Calculated properties

Task: estimate the rev-vdW-DF2 result for ZrClI3 [P63mc, No. 186].
Answer: calculated energy band gap 2.4 eV

Task: estimate the LMBJ result for CdMgCa2Sr2P4 [Cm, No. 8] (+1% uniaxial strain along [100]).
Answer: calculated energy band gap 1.7 eV

Task: estimate the RS-DDH result for Cl [Cmce, No. 64].
Answer: calculated energy band gap 6.0 eV

Task: estimate the HSE06 result for Si5CSn4 [R3m].
Answer: calculated energy band gap 0.0 eV

Task: estimate the LDA+SOC result for USbBi [P4/nmm, No. 129].
Answer: calculated energy band gap 0.0 eV

Q: What does HSE06 give for Zn6MgS6Se [R3m, No. 160]?
A: The calculated energy band gap is 2.8 eV.

Task: estimate the QSGW result for ZrAl2SrO6 [R32, No. 155].
Answer: calculated energy band gap 6.4 eV

Task: estimate the GW (G0W0 from r2SCAN) result for ZrHfSi4C6 [Cm, No. 8] (-1% biaxial strain in the (001) plane).
Answer: calculated energy band gap 1.0 eV

Task: estimate the r2SCAN result for GaAl5PN2Sb3 [Cm, No. 8].
Answer: calculated energy band gap 0.0 eV

Q: What does PBEsol+D3(BJ) give for K5CsP2 [P3m1, No. 156] (on the lattice of RbK5P2)?
A: The calculated energy band gap is 0.3 eV.

Task: estimate the HSE06+D3 result for C6H12Bi2O8 [P-1, No. 2].
Answer: calculated energy band gap 3.0 eV

Q: What does HISS give for C18H8N4Te2 [C2/m, No. 12]?
A: The calculated energy band gap is 0.0 eV.

Q: What does TPSSh give for Rb2KAu3Bi2 [R-3m] (+4.5% shear strain between [0001] and [11-20])?
A: The calculated energy band gap is 1.4 eV.

Q: What does PBEsol+DMFT give for Co2Ru2NiAg [Amm2]?
A: The calculated energy band gap is 0.0 eV.

Q: What does HSE06 give for Ga3InAsSb3 [Pmm2, No. 25]?
A: The calculated energy band gap is 0.5 eV.

Q: What does r2SCANh give for SnCdK2I6 [R3, No. 146] (+2% biaxial strain in the (0001) plane)?
A: The calculated energy band gap is 2.0 eV.